Q: What does DFT-r2SCAN give for a-IGTO (In:Sn:Ga = 56:38:6) (remark: a learned potential made the glass)?
A: The static dielectric constant is 15.3.

Q: What does r2SCAN+rVV10 give for a-Se-Sb-Ge (38 at.% Sb and 5 at.% Ge, balance Se) (remark: a learned potential made the glass)?
A: The mass density ρm is 5.120 g cm⁻³, the Young's modulus E is 19.5 GPa, the average CN is 2.56, the average bond length is 2.622 angstrom and the formation energy per atom is -0.170 eV per atom.

Q: What does r2SCAN+rVV10 give for a-B19.4Si19.4O47.7N13.5 (remark: a learned potential made the glass)?
A: The mass density ρm is 2.199 g cm⁻³, the Young's modulus E is 66.4 GPa, the mean cation coordination number is 3.46, the average bond length is 1.544 angstrom and the formation energy per atom is -2.30 eV per atom.

Q: What does r2SCAN+rVV10 give for a-Te-Ga (19 at.% Ga, balance Te) (remark: a learned potential made the glass)?
A: The mass density ρm is 5.483 g cm⁻³, the Young's modulus E is 20.5 GPa, the average CN is 2.70, the average bond length is 2.730 angstrom and the formation energy per atom is -0.0781 eV per atom.